First-principles data

crystal & system & theory & zero-point energy correction to the activation energy from the adsorbed state [eV] & ΔZPE of the transition state relative to the separated reactants [eV] & ZPE correction to the adsorption energy of the unreacted adsorbed state [eV] & zero-point vibrational contribution to the energy of reaction, from isolated reactants to isolated products [eV] \\
\hline
α-cristobalite SiO2(101) with 4.9 single silanols per nm² & reaction O-CrO2Cl* + H2O → O-CrO2(OH)* + HCl (co-reactant's ligand exchange; following O-H* + CrO2Cl2 → O-CrO2Cl* + HCl; the grafted Cr is bonded to one O of the surface), 1.63 nm² cell & r²SCAN+rVV10 & -0.03 & 0.08 & 0.11 & -0.05 \\